{"formula": "S3 Se3 Sn2 V1", "sg": "No. 156", "xc": "revPBE", "magnetic moment per atom [μB/atom]": 0.1}
{"formula": "Ca1 F4 O1 V1", "sg": "No. 43", "xc": "r2SCAN", "magnetic moment per atom [μB/atom]": 0.1}
{"formula": "SrRu2TiO6", "sg": "P4/mmm", "xc": "LAK", "magnetic moment per atom [μB/atom]": 0.3}
{"formula": "tantalum vanadium sulfide (TaVS₂)", "sg": "No. 166", "xc": "LDA", "remark": "doubtful", "magnetic moment per atom [μB/atom]": 0.0}
{"formula": "cesium iron sulfide (CsFeS₂)", "sg": "No. 71", "case": "-3% biaxial strain in the (001) plane", "xc": "PBEsol", "magnetic moment per atom [μB/atom]": 0.0}
{"formula": "silver cobalt manganese oxide (Ag₃Co₃MnO₈)", "sg": "No. 166", "xc": "PBE+U", "magnetic moment per atom [μB/atom]": 0.2}
{"formula": "titanium bismuth iron oxide (TiBiFe₂O₆)", "sg": "No. 146", "xc": "PBE", "magnetic moment per atom [μB/atom]": 0.0}
{"formula": "Fe2 O14 P4 Sr1", "sg": "No. 2", "case": "-1.5% biaxial strain in the (001) plane", "xc": "vdW-DF-cx", "remark": "not the ground state", "magnetic moment per atom [μB/atom]": 0.5}
{"formula": "Sn2FeNbO6", "sg": "Pmm2", "xc": "LDA", "magnetic moment per atom [μB/atom]": 0.5}
{"formula": "Fe7Pt", "sg": "Im-3m", "xc": "LDA", "magnetic moment per atom [μB/atom]": 2.1}
{"formula": "B2 NiMn", "xc": "PBEsol", "magnetic moment per atom [μB/atom]": 0.0}
{"formula": "Cu-Ta-Co compound CuTaCo₂", "sg": "No. 123", "case": "on the lattice of TiTaCo2", "xc": "PBEsol", "magnetic moment per atom [μB/atom]": 0.0}
{"formula": "gadolinium boride (GdB₁₂)", "sg": "No. 225", "xc": "MS2", "magnetic moment per atom [μB/atom]": 0.5}
{"formula": "tungsten molybdenum rhenium selenide (W₂MoReSe₈)", "sg": "No. 156", "case": "+2% uniaxial strain along [1-100], other dimensions held", "xc": "PBE+D3(BJ)", "magnetic moment per atom [μB/atom]": 0.0}
{"formula": "bismuth iron aluminum oxide (Bi₂FeAlO₆)", "sg": "No. 25", "case": "+2% biaxial strain in the (001) plane", "xc": "rev-vdW-DF2", "remark": "not the ground state", "magnetic moment per atom [μB/atom]": 0.5}
{"formula": "VLiI2F", "sg": "P2/m", "xc": "PBEsol", "magnetic moment per atom [μB/atom]": 0.0}